DFT results

Na adatom on suspended single-layer 1H-MoS₂ with a single Nb_Mo substitution, where the adatom comes to rest | r²SCAN+rVV10 (remark: this method missed its lab check) | perpendicular distance from the mid-plane of the sheet: 3.56 angstrom
clean RuAl(110) slab, N atom (bonded to 2 C and Si, and to Ru of the surface) of intact adsorbed SiH3(NMe2), surface coverage 1.00 nm⁻² | r²SCAN on r²SCAN+rVV10 geometries (remark: at best metastable, as a reacted form is lower) | Bader effective charge of nitrogen in the ground state: -1.43 e | atoms-in-molecules (AIM) charge on N with the core vacancy present and its charge counted: -1.30 e | adsorbate Bader electron gain in the core-hole state (overstates charge transfer): 0.40